First-principles data

r²SCAN run on yttrium iridium gallium silicide (Y₂Ir₃GaSi₄) in C222, orthorhombic, Sn dopant on a Si site (site 3 of 3), 1 in 12 finished: N(E) within ~0.4 eV of E_F = 0.425 states/eV per atom
HSE06 run on scandium palladium silicide (ScPd₅Si) in P4/mmm, tetragonal, Pb dopant on a Si site, 1 in 4 finished: substitution energy E_sub = 2.6 eV
r²SCAN run on Sc3Te4 in P-1, Se substituting for Te (4-fold site), 1 in 20 finished: N(E) within ~0.4 eV of E_F = 0.463 states/eV per atom
HSE06 run on potassium palladium arsenide (K₄PdAs₂) in R-3m, rhombohedral, (0001) slab, 9.2 Å film finished: theoretical bandgap energy = 0.0 eV
PBEsol+SOC run on barium gallium silicide (Ba₃Ga₄Si₂) in C2/m, monoclinic, Ge dopant on a Si site, 1 in 6 finished: N(E) within ~0.4 eV of E_F = 0.502 states/eV per atom
PET-OMat-S (machine-learned potential) run on TiMnAl₂ intermetallic in P4/mmm, tetragonal finished: bulk modulus K = 117 GPa
PET-MAD-S 1.6 (machine-learned potential) run on NbRh₂Zn intermetallic in I4/mmm, tetragonal, neutral Rh antisite on the Nb site, 32-atom cell, from the pure elements (remark: doubtful: it relaxed to a cell whose proportions differ from the given one's by over 8%) finished: formation enthalpy = 1.7 eV
HSE06 run on BeAg₂SiTe₄ in I-4, tetragonal, Sn dopant on a Si site, 1 in 4 finished: theoretical largest E_g near the Fermi energy = 1.502 eV, theoretical electronic gap between occupied and empty levels = 1.502 eV